Calculated properties

amorphous indium-silicon oxide with a cation ratio of In:Si = 14:1 by r²SCAN (remark: a learned potential made the glass; not checked against measurements) → O coordination number distribution, CN = 2 1 %, O coordination number distribution, CN = 3 39 %, O coordination number distribution, CN = 4 59 %, O coordination number distribution, CN = 5 1 %
amorphous In-Ga-Zn oxide (In:Ga:Zn = 1:4:1) by r²SCAN (remark: a learned potential made the glass) → O coordination number distribution, CN = 2 1 %, O coordination number distribution, CN = 3 76 %, O coordination number distribution, CN = 4 24 %, O coordination number distribution, CN = 5 0 %
amorphous In-Ga-Zn oxide (In:Ga:Zn = 2:3:1) by r²SCAN (remark: a learned potential made the glass) → O coordination number distribution, CN = 2 1 %, O coordination number distribution, CN = 3 64 %, O coordination number distribution, CN = 4 35 %, O coordination number distribution, CN = 5 0 %
amorphous indium-gallium oxide with a cation ratio of In:Ga = 3:1 by r²SCAN (remark: a learned potential made the glass) → O coordination number distribution, CN = 2 0 %, O coordination number distribution, CN = 3 44 %, O coordination number distribution, CN = 4 55 %, O coordination number distribution, CN = 5 0 %